Within HSE06 hybrid DFT, the F_{i}^{×} defect in Cd6SSe3Te2 [Cm, #8] (24-atom cell) is found to have a computed widest band gap in the vicinity of the Fermi level of 1.537 eV and a computed gap between the highest occupied and lowest unoccupied levels of 0.000 eV.
Measurements on undoped As2Se3 (phase not stated) find an optical gap of 1.78 eV (single crystal, 298 K, photon energy where absorption coefficient is 100 cm-1). Within DFT-LDA, the Ti_{As} defect (3-fold site) in diarsenic triselenide [C2/m, #12] (1 in 12) is found to have a computed widest band gap in the vicinity of the Fermi level of 0.732 eV and a computed gap between the highest occupied and lowest unoccupied levels of 0.000 eV.
Within HSE06 hybrid DFT, the Al_{B} defect (site 5 of 5) in CaSrH2B5O10Cl [P1, #1] (1 in 10) is found to have a computed widest band gap in the vicinity of the Fermi level of 6.805 eV and a computed gap between the highest occupied and lowest unoccupied levels of 6.805 eV.
Within mBJ, a neutral Se interstitial in Cd3Zn3S5Se [P1] (24-atom cell) is found to have a computed widest band gap in the vicinity of the Fermi level of 2.491 eV and a computed gap between the highest occupied and lowest unoccupied levels of 2.491 eV.
The V_{P}^{×} defect in B4P2AsSb [P-4m2, #115] (32-atom cell) was studied in HSE06 hybrid DFT (remark: doubtful: the cell, or its vacuum, may be too small for this result), where its computed widest band gap in the vicinity of the Fermi level equals 1.268 eV.
Within DFT (PBEsol), TaLaBa2O6 [R-3, #148] is found to have a computed widest band gap in the vicinity of the Fermi level of 3.687 eV and a computed gap between the highest occupied and lowest unoccupied levels of 3.687 eV.
Within HISS, the S_{I} defect (next to 4 K and 2 Na) in ordered K0.6Na0.4I [Immm, #71] (1 in 15) is found to have a computed widest band gap in the vicinity of the Fermi level of 2.596 eV, a computed gap between the highest occupied and lowest unoccupied levels of 2.487 eV, a net spin magnetic moment per cell of 1 Bohr magnetons and a largest atomic spin magnetic moment of 0.821 Bohr magnetons.
The P_{Se} defect in Pb3MgS3Se [R3m, #160] (1 in 4) was studied in HSE06 hybrid DFT, where its computed widest band gap in the vicinity of the Fermi level equals 0.399 eV and its computed gap between the highest occupied and lowest unoccupied levels equals 0.000 eV.